HfSiC2 in P3m1, (11-20) surface, 8.4 Å film by PET-OMAD-S (machine-learned potential) → surface energy 1.4 J/m²